{"formula": "RuIrNiAl₃", "sg": "#156", "case": "in the RuCoNiAl₃ lattice", "xc": "DFT-LDA", "D(E) averaged from about 0.2 eV below to about 0.2 eV above EF [states/eV per atom]": 0.400}